With B2GP-PLYP-D3(BJ)//ωB97X-D3(BJ), we obtain for gaseous LaO (name: lanthanum monoxide) (remark: not checked against measurements) a vertical ionization energy of 5.38 eV, an adiabatic IE of 5.29 eV and an electron affinity (vertical) of 0.95 eV.

With PBEsol on r²SCAN geometries, we obtain for Sn migration by the interstitial mechanism in MoSi2 (I4/mmm) (remark: not checked against measurements; a lower, disordered structure isn't counted) a migration energy in the (001) plane of 2.35 eV and an upper bound on the migration barrier for three-dimensional diffusion of 3.77 eV.

Calculations on an adlayer of CH3 on Rh(211) (1.07 nm² cell) with rev-vdW-DF2 yield a work function at a coverage of 0.9 per nm² of 4.92 eV, a layer-averaged Bader charge of the adsorbates at a surface density of 0.9 nm⁻² of -0.17 e, a work function at a coverage of 2.8 per nm² of 4.55 eV, a layer-averaged Bader charge of the adsorbates at a surface density of 2.8 nm⁻² of -0.19 e, a work function at a coverage of 5.6 per nm² of 4.55 eV and a layer-averaged Bader charge of the adsorbates at a surface density of 5.6 nm⁻² of -0.17 e.

With LC-ωPBE, we obtain for three-coordinated Si defect (2 × Si, 1 × O neighbors) near the interface of Si(001) with a SiO2/HfO2 stack, SiO2 next to the Si (0.5 Å into the Si from interface 4, the lower (001) face of Si against SiO2, total charge 0, reaction: Si• + H2 → Si-H + H) (remark: one path at one site in one model; the released atom ends up bonded, not free; the same calculation in HSE06 missed its lab check) an initial-state energy relative to the isolated neutral dangling bond and gas-phase H2 of -0.11 eV, an E_TS relative to neutral DB + H2(g) of 0.89 eV and a reaction energy referenced to isolated reactants, with the products fully separated of 0.79 eV.